First-principles data

Within r2SCAN+rVV10, monoclinic C8H4N2 (P21/c, No. 14) is found to have a pressure coefficient of the band gap dE_g/dP of -221 meV/GPa, a calculated slope of Eg versus the natural logarithm of volume of 2.64 eV, a calculated direct band gap deformation potential ∂Eg,dir/∂ln V of 2.64 eV and a bulk modulus of 11.9 GPa.